Simulation summary

- CaIn2TiO6 (space group R3): DFT-r2SCAN (remark: signs depend on the cell's orientation) piezoelectric strain coefficient (d11) -5.0 pC/N, piezoelectric strain coefficient (d14) 8.5 pC/N, piezoelectric strain coefficient (d15) -5.9 pC/N, piezoelectric strain coefficient (d22) -1.9 pC/N, piezoelectric strain coefficient (d31) 0.1 pC/N, piezoelectric strain coefficient (d33) -2.5 pC/N
- ordered Mg₀.₂₅Cd₀.₇₅Te (space group I4̄2m, no. 121), CB electrons: HSE06 with spin–orbit coupling Seebeck coefficient at 600 K (doping 1e+18 per cm³) -324 μV/K, Seebeck coefficient at 600 K (doping 1e+19 per cm³) -146 μV/K, Seebeck coefficient at 600 K (doping 1e+20 per cm³) -45 μV/K
- α-cristobalite GeO₂: DFT-r2SCAN (remark: without LO-TO splitting) highest zone-center phonon 947 cm⁻¹; vs experimental value: GeO2 (rutile, P42/mnm): highest zone-centre phonon = 870 cm⁻¹ (single crystal, B2g, Raman)
- ordered CuGa₀.₅Al₀.₅Se₂ (space group I4̄, no. 82): DFT-r2SCAN rms displacement at 298 K (Se, c) 0.095 Å, rms displacement at 298 K (Se, perpendicular to c) 0.094 Å
- Ag2IF·H2O (space group P21), electrons: HSE06 with spin–orbit coupling highest power factor over relaxation time (300 K) 2.3 ×10¹⁰ W/(m K² s), highest power factor over relaxation time (600 K) 6.5 ×10¹⁰ W/(m K² s), highest power factor over relaxation time (900 K) 12 ×10¹⁰ W/(m K² s)
- WInYO₆ (space group P4₂nm, no. 102): DFT-r2SCAN refractive indices for light polarised (across c) 2.135, refractive indices for light polarised (along c) 2.220
- ordered In₁.₅Ga₀.₅F₃ (space group Fmmm, no. 69), CB electrons: r2SCAN with spin–orbit coupling highest power factor over relaxation time (300 K) 19 ×10¹⁰ W/(m K² s), highest power factor over relaxation time (600 K) 49 ×10¹⁰ W/(m K² s), highest power factor over relaxation time (900 K) 74 ×10¹⁰ W/(m K² s)
- BaScSe2F (space group P4/mmm): HSE06 with spin–orbit coupling undoped carriers of each sign (900 K) 5.4e+14 per cm³